DFT-r2SCAN predicts that tetragonal (P42/nmc) HfO2 with Ni on 6.25% of the cation sites and compensating vacancies on 3.12% of the O sites (stress-free, one quasi-random Hf30Ni2O62 cell) (remark: the same calculation in r2SCAN+rVV10 missed its lab check; the tetragonal cell is distorted, and is tetragonal only on average; functionals disagree widely) has an orientationally averaged static dielectric constant, clamped cell of 46.3, a minimum principal static dielectric constant (clamped, constant strain) of 18.9, a middle eigenvalue of the static dielectric tensor at fixed strain of 31.6 and a highest principal static k value at fixed strain of 88.5.
PBEsol + defect scattering theory gives a substitutional vanadium impurity in cubic W in Im-3m (remark: spin-orbit coupling would change it) a specific residual resistivity (dilute limit) of 0.162 μΩ cm per at.%.